Simulation summary

Ti in place of one Ir atom 2.3 Å below the Al/Ir-terminated IrAl(110) surface | r2SCAN+rVV10 on rescaled rev-vdW-DF2 geometries (remark: the same calculation in rev-vdW-DF2 missed its lab check on pure metals) | ΔE_sub (Ti from Ti(s), Ir to Ir(s)): 0.52 eV | E_seg (vs. equivalent site 4.4 Å deep, negative when this site is preferred): -1.24 eV